{"compound": "GaN(0001), with OH on three in four of the top Ga atoms and H2O on the rest", "system": "band of the torsion of OH2 bonded to Ga (the 2nd highest in wavenumber of 3 such; one mode per cell), 1.0 nm² cell", "method": "PBEsol", "remark": "the slab has an unscreened polarization field", "harmonic wavenumber [cm-1]": 835}
{"compound": "β-Ga₂O₃", "space_group": "#12", "system": "carbon interstitial, charge 0, at a 3-fold site of O, C1 symmetry, local vibrational mode: the 2nd highest of 2, an asymmetric Ga-C-Ga stretch", "method": "PBEsol at r2SCAN's lattice", "remark": "its lab check passed, but had no case like this", "harmonic wavenumber [cm-1]": 853}
{"compound": "monoclinic ZrO2", "space_group": "P21/c", "system": "C on O's site next to Mg on Zr's site, charge +2, at a 3-fold site of O, C1 symmetry, local vibrational mode: the 2nd highest of 3, mainly a stretch of O-C", "method": "PBEsol at r2SCAN's lattice", "remark": "its lab check passed, but had no case like this", "harmonic wavenumber [cm-1]": 1108}
{"compound": "Cl-covered Si(001)-2×1", "system": "band of the Ge-Si stretch of Si bonded to three Cl and Ge (mixed with the skeletal bend at Si bonded to three Cl and Ge; symmetric Si-Cl stretch of Cl bonded to Si; one mode per cell) at the reacting site after the step SiCl2(g) + Cl* → SiCl3* (at a surface Ge atom next to Si), 2.4 nm² cell", "method": "r2SCAN+rVV10", "remark": "the product may have lower forms", "harmonic wavenumber [cm-1]": 324}
{"compound": "saturated AlN(101̄0) with one Al–NH₂ bond per topmost Al and one N–H bond per topmost N", "system": "band of the scissor of NH2 bonded to Al (one mode per cell) at the reacting site after the step N-H* + SiMe3(NMe2) → N-SiMe3* + HNMe2, 0.9 nm² cell", "method": "r2SCAN+rVV10", "remark": "the product may have lower forms", "harmonic wavenumber [cm-1]": 1570, "harmonic wavenumber with D in place of H [cm-1]": 1159}
{"compound": "4H-SiC", "space_group": "#186", "system": "hydrogen interstitial, 4H polytype, charge +1, Cs symmetry, local vibrational mode: the highest of 3, mainly a stretch of C-H", "method": "HSE06 at r2SCAN's lattice", "harmonic wavenumber [cm-1]": 2777}
{"compound": "β-Si₃N₄(0001) functionalized with NH₂ at 6.0/nm² and NH at 6.0/nm²", "system": "band of the symmetric N-H stretch of weakly hydrogen-bonded NH2 bonded to Si (5 modes per cell) at the reacting site before the step N-H* + Hf(NEtMe)4 → N-Hf(NEtMe)3* + HNEtMe, 1.5 nm² cell", "method": "PBEsol", "remark": "such values missed their lab check in r2SCAN+rVV10", "harmonic wavenumber (intensity-weighted mean) [cm-1]": 3367}
{"compound": "bixbyite In₂O₃", "system": "carbon substituting for oxygen, charge +2, C1 symmetry, local vibrational mode: the 2nd highest of 3, mainly a stretch of O-C", "method": "HSE06 at r2SCAN's lattice", "remark": "its lab check passed, but had no case like this", "harmonic wavenumber [cm-1]": 1330}
{"compound": "α-cristobalite SiO2(101) with 4.9 single silanols per nm²", "system": "band of the antisymmetric C-H stretch of CH2 bonded to two C (mixed with the antisymmetric C-H stretch of CH3 bonded to C; one mode per cell) at the reacting site after the step O-H* + Si(nPr)(OMe)3 → O-Si(nPr)(OMe)2* + MeOH, 1.6 nm² cell", "method": "r2SCAN+rVV10", "remark": "such values missed their lab check in r2SCAN+rVV10; the product may have lower forms", "harmonic wavenumber [cm-1]": 3053, "anharmonic wavenumber (Morse estimate) [cm-1]": 2925, "harmonic wavenumber with D in place of H [cm-1]": 2261}
{"compound": "gaseous SnClBr⁺", "system": "doublet, cation of: bromochlorotin", "method": "ωB97X-D3(BJ)", "harmonic wavenumber (mode 1 of 3 in ascending order) [cm-1]": 84, "harmonic wavenumber (mode 2 of 3 in ascending order) [cm-1]": 272, "harmonic wavenumber (mode 3 of 3 in ascending order) [cm-1]": 416}
{"compound": "monoclinic HfO₂", "system": "nitrogen interstitial neighboring the nitrogen interstitial, charge +4, Ci symmetry, local vibrational mode: the highest of 5, shared by the defect's N and N", "method": "PBEsol at r2SCAN's lattice", "remark": "its lab check passed, but had no case like this", "harmonic wavenumber [cm-1]": 1002}
{"compound": "gaseous TiClI", "system": "name: chloroiodotitanium", "method": "ωB97X-D3(BJ)", "harmonic wavenumber (mode 1 of 4 in ascending order) [cm-1]": 18, "harmonic wavenumber (mode 2 of 4 in ascending order) [cm-1]": 25, "harmonic wavenumber (mode 3 of 4 in ascending order) [cm-1]": 222, "harmonic wavenumber (mode 4 of 4 in ascending order) [cm-1]": 446}
{"compound": "zinc-blende InP", "space_group": "F-43m", "system": "Si on In's site next to a vacancy of In, charge -2, Cs symmetry, local vibrational mode: the 5th highest of 6 found about its light atoms, in a phonon gap", "method": "r2SCAN", "remark": "its lab check passed, but had no case like this; further local modes may be missing", "harmonic wavenumber [cm-1]": 204, "harmonic wavenumber (³⁰Si in place of ²⁸Si at the defect's Si) [cm-1]": 202}
{"compound": "hydroxylated α-Al₂O₃(0001) surface with 15.3 bridging OH groups per nm²", "system": "band of the bend of OH bonded to two Al and Hf (the lower in wavenumber of 2 such; 2 modes per cell) at the reacting site before the step O-H* + O-HfCl3* → (O)2HfCl2* + HCl (earlier: HfCl4 binds at O-H and loses Cl as HCl), 1.4 nm² cell", "method": "PBEsol", "remark": "such values missed their lab check in r2SCAN+rVV10", "harmonic wavenumber (intensity-weighted mean) [cm-1]": 832}
{"compound": "hexagonal BN", "system": "hydrogen interstitial, at the measured lattice, charge +1, C3v symmetry, local vibrational mode: the only one, mainly a stretch of N-H", "method": "HSE06", "harmonic wavenumber [cm-1]": 3225}
{"compound": "gaseous NCl2Br⁺", "system": "doublet, cation of: bromodichloroamine", "method": "ωB97X-D3(BJ)", "harmonic wavenumber (mode 1 of 6 in ascending order) [cm-1]": 192, "harmonic wavenumber (mode 2 of 6 in ascending order) [cm-1]": 236, "harmonic wavenumber (mode 3 of 6 in ascending order) [cm-1]": 256, "harmonic wavenumber (mode 4 of 6 in ascending order) [cm-1]": 457, "harmonic wavenumber (mode 5 of 6 in ascending order) [cm-1]": 877, "harmonic wavenumber (mode 6 of 6 in ascending order) [cm-1]": 924}
{"compound": "H/Ge(100)-(2×1) at 1 ML coverage (one H on each dimerized Ge)", "system": "band of the N-C stretch of CH3 bonded to N (mixed with the skeletal bend at Hf bonded to Ge and three N; N-C stretch of CH2 bonded to C and N; the higher in wavenumber of 2 such; one mode per cell) at the reacting site after the step Ge-H* + Hf(NEtMe)4 → Ge-Hf(NEtMe)3* + HNEtMe, 1.3 nm² cell", "method": "PBEsol", "remark": "the product may have lower forms", "harmonic wavenumber [cm-1]": 1139}
{"compound": "diamond (C)", "system": "hydrogen interstitial, charge +1, C1 but nearly C2 symmetry, local vibrational mode: the 2nd highest of 2", "method": "PBEsol at r2SCAN's lattice", "harmonic wavenumber (96-site cell, one k-point) [cm-1]": 1958}
{"compound": "hydroxylated MgO(111), with 13.1 bridging OH per nm²", "system": "band of the antisymmetric C-H stretch of CH3 bonded to Si (6 modes per cell) at the reacting site after the step O-H* + SiMe3(NMe2) → O-SiMe3* + HNMe2, 0.9 nm² cell", "method": "rev-vdW-DF2", "remark": "such values missed their lab check in r2SCAN+rVV10; the product may have lower forms", "harmonic wavenumber (intensity-weighted mean) [cm-1]": 2989}